r2SCAN + SOC predicts that YPt₂Si₂ (space group #139) (remark: not checked against measurements; the lattice has imaginary phonons at 295 K in one or more functionals) has a product of bulk resistivity and electron mean free path for current along a, with constant mean free path of 13.6 ×10⁻¹⁶ Ω m², a ρλ along the c axis at constant λ of 10.1 ×10⁻¹⁶ Ω m² and a product of bulk resistivity and electron mean free path, averaged over current directions, with constant mean free path of 12.2 ×10⁻¹⁶ Ω m². GGA-PBEsol predicts that Lu7Pd2Te2 (space group Imm2) (r2SCAN structure, axes a < c < b) has a product of bulk resistivity and electron mean free path for current along a, with constant mean free path of 12.3 ×10⁻¹⁶ Ω m², a ρλ along the b axis at constant λ of 107 ×10⁻¹⁶ Ω m², a ρλ along the c axis at constant λ of 79.8 ×10⁻¹⁶ Ω m² and a ρλ (constant λ, from direction-averaged σ) of 29.1 ×10⁻¹⁶ Ω m². r²SCAN gives MoCo2B4 (space group Immm) (remark: not checked against measurements) a product of bulk resistivity and electron mean free path for current along a, with constant mean free path of 14.0 ×10⁻¹⁶ Ω m², a ρλ along the b axis at constant λ of 11.3 ×10⁻¹⁶ Ω m², a ρλ along the c axis at constant λ of 22.1 ×10⁻¹⁶ Ω m² and a product of bulk resistivity and electron mean free path, averaged over current directions, with constant mean free path of 14.6 ×10⁻¹⁶ Ω m².